Simulation summary

## Na2ZnSiS4 (#82)
DFT-r2SCAN results
volume: 22 Å³/atom

## orthorhombic SrCO3(001) with a hexagonal AlN(10-10) overlayer, coincidence cell 3
r2SCAN+rVV10 results
work of separation: 1.81 J/m²
shortest distance across: 1.96 Å
interface dipole: 4.11 eV

## tetragonal BaTe3(100) with a cubic RbF(100) overlayer, coincidence cell 2
r2SCAN+rVV10 results
work of separation: 0.143 J/m²
shortest distance across: 3.24 Å
interface dipole: -0.349 eV

## Hf9HgSn2 (#194)
DFT-r2SCAN results
volume: 21 Å³/atom